DFT (r2SCAN) predicts that the (01-13) surface plane of Sc2C (discandium carbide) (space group P-3m1) (terminated by Sc over C) has an E_vac − EF of 3.13 eV. DFT (r2SCAN) predicts that In5Sr3(001) surface (space group Cmcm) (terminated by half a plane of SrIn over Sr) has a directionally averaged tensile surface stress of 0.2 N/m.